formula; space group; system; functional; remark; result
La3Au4Si4; Immm; -; r2SCAN+rVV10; -; cell volume per atom 21 Å3/atom
Ca2NiGaO5; Ima2, No. 46; -; DFT-r2SCAN; -; bulk elastic modulus 142 GPa
CaMg3GeN4; Cm, No. 8; (010) surface plane; DFT-r2SCAN; -; γ_surf 1.6 J/m²
AuGaSe2; Cc; -; r2SCAN with spin-orbit coupling; -; "CBM spin splitting (r2SCAN) 40 meV; valley splitting energy at the top of the valence band with the r2SCAN meta-GGA 0.000 meV"
Sr2Mg16In; R3m, No. 160; -; isotropic Eliashberg theory in r2SCAN; -; superconducting critical temperature Tc (isotropic Migdal–Eliashberg, r2SCAN, with any spin–orbit coupling correction) 0.0 K
Fe2B2O5; P-1, No. 2; -; Boltzmann equation in r2SCAN+U; without scattering by spins; "ratio of κph along the most conductive direction to that along the least conductive (300 K, Boltzmann equation, r²SCAN+U) 1.46; lattice thermal conductivity along the least conductive direction at 300 K (BTE, r2SCAN+U) 3.13 W m⁻¹ K⁻¹; average lattice thermal conductivity at 300 K (r2SCAN+U) 3.78 W m⁻¹ K⁻¹"
Sm3CuGeS7; P6_3, No. 173; -; r2SCANh; -; "optical dielectric constant 6.69; lowest zone-center optical phonon frequency 50 cm^-1; highest zone-centre vibrational frequency including the LO shift 449 cm^-1"
Sr2CdSbP; Cmc2_1, No. 36; carriers: holes; DFT-HSE06; -; "smallest eigenvalue of the HSE06 hole effective mass tensor 0.22 m₀; HSE06-calculated hole mass mh along the highest-mass direction 1.52 m₀; assured hole DOS mass mdh calculated with the HSE06 hybrid functional 0.60 m₀; hole Fermi surface complexity factor (HSE06) 1.4; assured valence-band Fermi surface complexity factor Nv*K* from HSE06 1.4; minimum same-k energy spacing between the topmost valence band and the next near the valence band maximum in HSE06 0.17 eV"
orthorhombic BaI2; -; (010) surface plane; r2SCAN+rVV10; -; γ_surf 0.3 J/m²
AgAl5Se8; P-42m, No. 111; -; DFT-r2SCAN; -; "shear elastic modulus 19 GPa; modulus of elasticity 50 GPa"
Heusler Rh2MnSn; Fm-3m, No. 225; -; r2SCAN, from the optical spectrum; -; intraband plasma frequency 4.86 eV
AgMgInTe3; Cm; temperature: 300; DFT-PBEsol; -; κL along the c axis at 300 K from the phonon BTE with PBEsol 1.81 W m⁻¹ K⁻¹
BaPdS2; Cmcm, No. 63; -; DFT-HSE06; -; cell volume per atom 26 Å3/atom
Sr2O(CN2); C2/c, No. 15; -; the Bethe-Salpeter equation for an X-ray absorption spectrum (on r2SCAN's bands); -; σ_abs at the first C K-edge XAS peak (BSE) 12.6 Mb
Na3Pd4Ge4; I-43m, No. 217; -; DFT-r2SCAN; -; E_form -0.4 eV/atom
NiPdSn4; P4/mmm, No. 123; (100) surface plane, without spin polarization; DFT-r2SCAN; -; γ_surf 0.7 J/m²